DFT-r2SCAN predicts that zinc hafnium sulfide (ZnHf4S8) in F-43m, cubic has a density ρ of 6.18 g/cm3, an energy relative to the most stable decomposition products of 8 meV per atom, an energy of cohesion of 5.55 eV/atom and a Fermi-level density of states of 0.39 per eV per atom.
r²SCAN+U predicts that Ba3PdV4(PO4)8 in P1, triclinic has a density ρ of 3.73 g/cm3 and an energy relative to the most stable decomposition products of 26 meV per atom.
DFT-r2SCAN predicts that Ca4SiS2 in Cmcm, orthorhombic has a density ρ of 2.27 g/cm3, an energy relative to the most stable decomposition products of 119 meV per atom and an energy of cohesion of 4.22 eV/atom.
r²SCAN+U gives Ba2BiCuO6 in Fm-3m a density ρ of 7.67 g/cm3, an energy relative to the most stable decomposition products of 51 meV per atom and a Fermi-level density of states of 0.07 per eV per atom.
DFT-r2SCAN gives quadruple perovskite GdCu3Mn4O12 a density ρ of 6.63 g/cm3, an energy relative to the most stable decomposition products of 0 meV per atom, an energy of cohesion of 5.05 eV/atom and a Fermi-level density of states of 0.20 per eV per atom.
DFT-r2SCAN predicts that gadolinium tantalum tin carbide (Gd2TaSnC2) in P6_3/mmc, hexagonal has a density ρ of 9.92 g/cm3, an energy relative to the most stable decomposition products of 53 meV per atom, an energy of cohesion of 6.36 eV/atom and a Fermi-level density of states of 0.20 per eV per atom.
r²SCAN+U gives α-nickel molybdate in C2/m, monoclinic a density ρ of 4.92 g/cm3 and an energy relative to the most stable decomposition products of -61 meV per atom.
DFT-r2SCAN gives ordered Sn0.5Ge0.5O2 in P2_1/c, monoclinic a density ρ of 6.63 g/cm3, an energy relative to the most stable decomposition products of 34 meV per atom and an energy of cohesion of 4.85 eV/atom.
r²SCAN+rVV10 predicts that GeSiS3 in Pc, monoclinic has a density ρ of 2.69 g/cm3, an energy relative to the most stable decomposition products of 43 meV per atom and an energy of cohesion of 4.14 eV/atom.
DFT-r2SCAN gives Zr3Ti3Pd16Al7 intermetallic in P4/mmm, tetragonal a density ρ of 8.44 g/cm3, an energy relative to the most stable decomposition products of 41 meV per atom, an energy of cohesion of 5.00 eV/atom and a Fermi-level density of states of 0.51 per eV per atom.
DFT-r2SCAN predicts that cesium barium palladium silicide (CsBaPd6Si2) in P6/mmm, hexagonal has a density ρ of 6.52 g/cm3, an energy relative to the most stable decomposition products of 166 meV per atom, an energy of cohesion of 4.11 eV/atom and a Fermi-level density of states of 0.34 per eV per atom.
DFT-r2SCAN predicts that Bi5CuMo4O20 in C2/c has a density ρ of 6.67 g/cm3, an energy relative to the most stable decomposition products of 51 meV per atom and an energy of cohesion of 4.86 eV/atom.
r²SCAN+rVV10 predicts that barium gallium oxide (Ba10Ga4O) in I222, orthorhombic has a density ρ of 4.67 g/cm3, an energy relative to the most stable decomposition products of 107 meV per atom, an energy of cohesion of 3.03 eV/atom and a Fermi-level density of states of 0.55 per eV per atom.
r²SCAN+U gives KAg23Ni7AuF48 in P-1 a density ρ of 6.13 g/cm3.
DFT-r2SCAN gives MoGa2 intermetallic in Cmcm, orthorhombic a density ρ of 8.64 g/cm3, an energy relative to the most stable decomposition products of -6 meV per atom, an energy of cohesion of 3.95 eV/atom and a Fermi-level density of states of 0.28 per eV per atom.
DFT-r2SCAN gives KMnW2O8 in P-1 a density ρ of 6.33 g/cm3 and an energy relative to the most stable decomposition products of 31 meV per atom.
r²SCAN+rVV10 gives ordered GaSe0.5S0.5 in P6_3mc, hexagonal a density ρ of 4.51 g/cm3, an energy relative to the most stable decomposition products of 11 meV per atom and an energy of cohesion of 3.67 eV/atom.
DFT-r2SCAN predicts that Ni13Pd4PtIn6N4 in Pmm2, orthorhombic has a density ρ of 10.08 g/cm3, an energy relative to the most stable decomposition products of 37 meV per atom, an energy of cohesion of 4.35 eV/atom and a Fermi-level density of states of 0.44 per eV per atom.
DFT-r2SCAN gives TmAu2Cd intermetallic in Fm-3m, cubic a density ρ of 13.95 g/cm3, an energy relative to the most stable decomposition products of -6 meV per atom and a Fermi-level density of states of 0.44 per eV per atom.
DFT-r2SCAN predicts that InTi5O4Te2 in P4/mmm, tetragonal has a density ρ of 5.49 g/cm3, an energy relative to the most stable decomposition products of 64 meV per atom, an energy of cohesion of 5.51 eV/atom and a Fermi-level density of states of 0.52 per eV per atom.
r²SCAN+U gives potassium calcium vanadium oxide (KCa6V4O17) in R-3m, rhombohedral a density ρ of 3.13 g/cm3 and an energy relative to the most stable decomposition products of 19 meV per atom.
DFT-r2SCAN gives europium platinum germanide (EuPt4Ge12) in Im-3, cubic a density ρ of 9.23 g/cm3, an energy relative to the most stable decomposition products of 24 meV per atom, an energy of cohesion of 4.57 eV/atom and a Fermi-level density of states of 0.54 per eV per atom.
r²SCANh predicts that Cu14MgHg6In13BS35 in P1, triclinic has a density ρ of 5.24 g/cm3 and an energy relative to the most stable decomposition products of 26 meV per atom.
r²SCAN+rVV10 predicts that Bi2ThO4I2 in I4/mmm, tetragonal has a density ρ of 8.41 g/cm3, an energy relative to the most stable decomposition products of 26 meV per atom and an energy of cohesion of 4.98 eV/atom.
r²SCAN+U gives Mn15O16 in P4/mmm a density ρ of 5.20 g/cm3 and an energy relative to the most stable decomposition products of 16 meV per atom.
DFT-r2SCAN predicts that ZnB6N6 in P31m, trigonal has a density ρ of 1.78 g/cm3, an energy relative to the most stable decomposition products of 92 meV per atom and an energy of cohesion of 6.36 eV/atom.
r²SCAN+U predicts that BaCoO2 in P3121 has a density ρ of 5.63 g/cm3 and an energy relative to the most stable decomposition products of -2 meV per atom.
DFT-r2SCAN gives bismuth gold oxide (BiAuO2) in Pnma, orthorhombic a density ρ of 10.16 g/cm3, an energy relative to the most stable decomposition products of 82 meV per atom and an energy of cohesion of 3.63 eV/atom.
DFT-r2SCAN gives CsRb2Cu3V2O8 in R-3m, rhombohedral a density ρ of 4.16 g/cm3 and an energy of cohesion of 4.79 eV/atom.
DFT-r2SCAN gives NiPt2Sn6 in I4/mmm a density ρ of 9.81 g/cm3, an energy relative to the most stable decomposition products of 14 meV per atom, an energy of cohesion of 4.28 eV/atom and a Fermi-level density of states of 0.33 per eV per atom.
r²SCAN+rVV10 predicts that Bi12MoSb11Te35S in P1, triclinic has a density ρ of 6.97 g/cm3, an energy relative to the most stable decomposition products of 31 meV per atom and an energy of cohesion of 2.83 eV/atom.
DFT-r2SCAN gives palladium indium antimonide (PdInSb) in P4_2/mmc, tetragonal a density ρ of 8.35 g/cm3, an energy relative to the most stable decomposition products of 41 meV per atom, an energy of cohesion of 3.41 eV/atom and a Fermi-level density of states of 0.32 per eV per atom.